With r²SCAN, we obtain for F on O's site in amorphous In-Ga-Zn oxide (In:Ga:Zn = 3:1:1) (at an O site originally bonded to Ga at 1.86 Å, Zn at 2.06 Å, In at 2.34 Å, In at 2.48 Å) (remark: a learned potential made the glass; not checked against measurements; one site in one model; in a larger cell the conduction band may take its electrons) an E_c − ε(+1/-1) of -1.36 eV. With ωB97M-V/SMD//B3LYP-D4, we obtain for the aqueous cleavage of the Ga-N bond of Ga(OH)2(H2O)-NHGa(OH)2(H2O) (a cluster model of GaN) by H2O2 (keeping its O-O bond) (plus 3 explicit H2O, etchant conc. 1 M, route beginning with attachment of the incoming group to the metal) (remark: this method missed its lab check; the change with temperature is unreliable; the metal has fewer neighbors than in many solids, so may react far more easily than its film; the metal may hold too few waters; ωB97M-V's barriers on metals are below measured ones; forms with a further bridge, which can be much lower, were left out) a ΔG‡ at 80 °C (maximum rise in G from the reactants or any prior minimum) of 76.2 kJ mol⁻¹ and a log₁₀(k_TST/s⁻¹) per bond (80 °C, [etchant] = 1 M) of 1.6. With r2SCAN+rVV10, we obtain for the reaction O(surface) + 2 HCl(g) → 2 Cl(surface) + H2O(g) on rearranged configuration of clean monoclinic HfO2(001) after Cl-for-O substitution (0.9 O nm⁻², 2 Cl per O) (1.05 nm² surface cell) (remark: not checked against measurements) a mean energy change of the reaction on going from zero to this coverage of -3.01 eV. With rev-vdW-DF2, we obtain for the reaction TiCl4* + SiI3* → TiCl3* + SiClI3* on Si-terminated TiSi(210) (axes b < c < a) (remark: this method puts whole depositions too far uphill; an adsorbate has partly split) an energy change of the surface reaction, each species adsorbed on its own of 0.48 eV. Calculations on Tl at the Σ7 symmetric tilt GB with (321) boundary plane and [-111] rotation axis in fcc Au (substitutional at an Au site 3.7 Å from the GB plane, one solute per 0.95 nm²) with r²SCAN (remark: this method missed its lab check) yield an energy change on moving the solute from a substitutional site in bulk Au to the segregation site of -0.15 eV. Calculations on dissociation of adsorbed TaF3 into TaF2* and F* on Al-terminated Al3Ta(110) with optB88-vdW//rev-vdW-DF2 (remark: the same calculation in rev-vdW-DF2 missed its lab check) yield an intrinsic activation energy of the surface step, from the adsorbed reactant of 0.36 eV and a transition-state energy relative to the gas-phase reactant of -3.02 eV. Calculations on extra H atom at an interstitial site in an W(110)/a-HfO2/W(110) sandwich (distance to the outermost electrode plane 1.6 Å, interface 1, sheet density 8.8×10¹³ cm⁻²) with r²SCAN (remark: one site in one model; not checked against measurements) yield a defect formation energy at the electrode Fermi level, referenced to H2 molecules of -0.74 eV. Calculations on As on Si's site next to interstitial O in alpha-quartz SiO2 (P3221) (charge 0, C1 symmetry) with RPBE at r2SCAN's lattice yield an O-As bond distance at the defect site of 1.727 Å. Calculations on an Al atom (bonded to 3 Cl, and to 3 N of the surface) of intact adsorbed AlCl3 on NH2/NH3-terminated AlN(0001) (3:1, one adsorbate on each top Al atom) (surface coverage 1.00 nm⁻²) with PBEsol ΔSCF on r2SCAN+rVV10 geometries (remark: its lab check passed, but had no case like this; the slab has an unscreened polarization field; the slab's own field lowers the top's lines by roughly 0.55 eV against the substrate's) yield an Al 2p3/2 relative binding energy (substrate line set to zero) of 0.11 eV. Calculations on the gas-phase dissociation PH2(tBu)⁺ → PH2 + tBu⁺ with ωB97M-V//ωB97X-D3(BJ) (remark: not checked against measurements) yield an energy of dissociation at 0 K of 0.81 eV. With r²SCAN, we obtain for an O atom (bonded to 1 In, 1 Ga and 1 Zn; 3.33 Å from the defect) at an O vacancy holding one H (charge -1; as H on metal; the missing O was bonded to 2 In and 1 Zn; nearest metals Zn at 1.4 Å, Ga at 1.5 Å, In at 2.4 Å, Zn at 2.9 Å and Zn at 3.5 Å) in a-InGaZnO4 (cooling rate 3 K/ps) (remark: such values missed their lab check; a learned potential made the glass; metals trap two of the electrons, and in HSE06 such forms are almost never as stable as charge +1) a NQCC C_Q for ¹⁷O of 5.19 MHz and an EFG asymmetry parameter η of 0.51. Calculations on the initial uptake of MoCl5 after the inhibitor isopropanol (100 Pa; a full layer wherever it stays) on clean W(110) vs. a-Si3N4 bearing 4.3 NH2/nm² and 4.3 NH/nm² (precursor gas at 10 Pa) with transition-state theory on rev-vdW-DF2//r2SCAN+rVV10 (no better than guessing on published processes) (remark: this method missed its lab check on sticking probabilities; first steps on ideal surfaces, not a film's selectivity; one patch of a glass that a learned potential made; the limits are for a further step that takes 1 s or no time; the slab has a lower form; this approach missed its lab check on selectivity; uptake on Si3N4 is rough; uptake on W(110) is rough) yield a log10 uptake-rate ratio, W(110) over Si3N4, at 550 °C (lower bound) of 0.4 and an upper bound on log10 of the uptake-rate ratio, W(110) to Si3N4, at 550 °C of 1.4.